Calculated properties

Formula, Symmetry, Method, Remark, Top optical phonon [cm-1]
MgSnF4, P-1, DFT (r2SCAN), without LO-TO splitting, 496
MnTi2S6, P-3m1, r2SCAN+rVV10, has imaginary modes; without LO-TO splitting, 406